We ran PBEsol on Nb substituting for Zr in BaSrZr2O6 in I-42m (1 in 8) (remark: doubtful: the moment doesn't fit the electron count, so bands are partly filled on this k-mesh) and found that its theoretical largest spacing between adjacent energy levels near the Fermi level is 3.204 eV and its theoretical ε(lowest unoccupied) − ε(highest occupied) is 0.000 eV.